DFT results

the gas-phase silylation Al(N(CH3)2)3 + Si2H6 → Al(N(CH3)2)2(SiH3) + SiH3N(CH3)2 was studied in transition-state theory with Eckart tunneling on r2SCAN-D4//ωB97X-D3(BJ) (remark: not checked against measurements), where its base-10 logarithm of the limiting high-pressure rate constant k_∞ in cm³ molecule⁻¹ s⁻¹ at 100 °C equals -21.9, its base-10 logarithm of the limiting high-pressure rate constant k_∞ in cm³ molecule⁻¹ s⁻¹ at 200 °C equals -20.5, its base-10 logarithm of the limiting high-pressure rate constant k_∞ in cm³ molecule⁻¹ s⁻¹ at 300 °C equals -19.5 and its base-10 logarithm of the limiting high-pressure rate constant k_∞ in cm³ molecule⁻¹ s⁻¹ at 400 °C equals -18.8.